Computed values

SiCl4 adsorbed on α-cristobalite SiO2(101) with 4.9 Si-H per nm², coverage 0.61 per nm², intact / ωB97M-V//r²SCAN+rVV10 (remark: not checked against measurements) / adsorption energy (negative if bound): -0.37 eV
BCl3 adsorbed on the clean C54 TiSi2(001) surface, molecular adsorption, coverage 0.64 nm⁻² / optB88-vdW (remark: not checked against measurements; the thin slab distorts; the surface is metastable, as it has a lower form) / adsorption energy (negative if bound): -2.39 eV
Co(CO)3(NO) adsorbed on bare Ru(0001), coverage 0.99 per nm², intact / rev-vdW-DF2 (remark: the same calculation in r2SCAN+rVV10 missed its lab check; partly dissociated, with a bond stretched by over 18%) / adsorption energy (negative if bound): -3.63 eV
H2 adsorbate on hydroxylated monoclinic HfO2(-111) with surface densities of 2.3 nm⁻² terminal OH, 2.3 nm⁻² bridging OH and 2.3 nm⁻² H2O, molecular adsorption, coverage 0.76 nm⁻² / r²SCAN+rVV10 (remark: not checked against measurements) / adsorption energy (negative if bound): -0.15 eV
Br2 adsorbed on Si(100)-(2×1), with one Cl on each dimer atom, coverage 0.85 per nm², intact / rev-vdW-DF2//r²SCAN+rVV10 (remark: not checked against measurements) / adsorption energy (negative if bound): -0.18 eV
fluorinated α-Al2O3(0001) (15.3 bridging F/nm²) with adsorbed WF6, molecular adsorption, coverage 0.73 nm⁻² / rev-vdW-DF2//r²SCAN+rVV10 (remark: not checked against measurements) / adsorption energy (negative if bound): -0.19 eV
CH3NH2 surface species on tetragonal MoSi2(110) with Mo and Si in the outermost layer / rev-vdW-DF2 (remark: this method missed its lab check) / adsorption energy (negative if bound): -1.37 eV / formation energy (against CH4(g), NH3(g) and H2(g)): -0.33 eV
SiI(CH3)3 adsorbed on Mo(110) / RPBE//rev-vdW-DF2 (remark: the same calculation in rev-vdW-DF2 missed its lab check) / adsorption energy (negative if bound): -0.12 eV / formation energy (against CH4(g), SiH4(g), HI(g) and H2(g)): 0.08 eV
adsorbed BCl3 on bare Ni(111), molecular adsorption, coverage 1.20 nm⁻² / vdW-DF2 (remark: the same calculation in r2SCAN+rVV10 missed its lab check; at best metastable, as a reacted form is lower in r2SCAN+rVV10) / adsorption energy (negative if bound): -0.25 eV